Simulation summary

AuSb2Se [C2/m] by r²SCAN => energy of formation 0.0 eV/atom
C16H12Mn3N2O16 [P-1] by r2SCAN+rVV10 => Neel temperature 13 K, mean field temperature 23 K, Curie Weiss temperature -26 K, magnon bandwidth 2.8 meV, fastest magnon speed 1.4 km/s, slowest magnon speed 0.46 km/s